formula, symmetry, case, functional, remark, result
alpha-aluminium oxide, -, "(La(Al) + Zn(Al)) complex, charge 0, spin 1/2, about C1 symmetry, nucleus: O with 3 Al at 1.85 to 1.97 Å, with the most spin", PBEsol on HSE06 geometries, -, isotropic hyperfine parameter a for ¹⁷O -39.7 MHz; anisotropic ¹⁷O hyperfine coupling constant b (A∥ = a + 2b) -70.8 MHz; ¹⁷O C_Q -5.81 MHz; Voronoi spin population of the atom 0.441 electrons
baddeleyite-type hafnium dioxide, -, "(Ba(Hf) + W(Hf)) complex, charge -2, spin 1, about C1 symmetry, nucleus: O with 2 Hf at 2.05 to 2.07 Å and 1 W at 2.08 Å, 2.08 Å from the atom with the most spin", PBEsol on HSE06 geometries, -, isotropic hyperfine parameter a for ¹⁷O 3.01 MHz; anisotropic ¹⁷O hyperfine coupling constant b (A∥ = a + 2b) 2.08 MHz; ¹⁷O C_Q -3.01 MHz; Voronoi spin population of the atom 0.077 electrons
monoclinic ZrO2, P21/c, "La on Zr's site next to Nb on Zr's site, charge -1, spin 1/2, about C1 symmetry, nucleus: O with 1 Nb at 2.15 Å and 3 Zr at 2.16 to 2.27 Å, 2.15 Å from the atom with the most spin", r2SCAN on HSE06 geometries, in a test radical the isotropic part was over 25% off the all-electron value, isotropic hyperfine parameter a for ¹⁷O -1.23 MHz; anisotropic ¹⁷O hyperfine coupling constant b (A∥ = a + 2b) -2.95 MHz
ordered Hf₀.₅Zr₀.₅O₂, Pc, "point defect Pt(Hf), polar orthorhombic phase, Hf and Zr in alternate (001) planes, charge -1, spin 1/2, about C1 symmetry, nucleus: O with 1 Pt at 2.07 Å, 2 Zr at 2.18 to 2.27 Å and 1 Hf at 2.26 Å, 2.07 Å from the atom with the most spin", PBEsol on HSE06 geometries, -, isotropic hyperfine parameter a for ¹⁷O -7.00 MHz; anisotropic ¹⁷O hyperfine coupling constant b (A∥ = a + 2b) -2.51 MHz; ¹⁷O C_Q -4.46 MHz; Voronoi spin population of the atom 0.013 electrons
β-gallia, -, "point defect S(O), charge +1, spin 1/2, on the O site with 3 Ga at a mean 1.91 Å, about C1 symmetry, nucleus: O with 3 Ga at 1.87 to 2.06 Å, 2.54 Å from the atom with the most spin", hybrid DFT (HSE06), this charge is never the stable one, isotropic hyperfine parameter a for ¹⁷O -75.4 MHz; anisotropic ¹⁷O hyperfine coupling constant b (A∥ = a + 2b) -42.7 MHz; ¹⁷O C_Q 3.93 MHz; asymmetry parameter of the electric-field-gradient (EFG) tensor 0.61; Voronoi spin population of the atom 0.259 electrons; spin-up minus spin-down s occupation in the atom's PAW sphere 0.011 electrons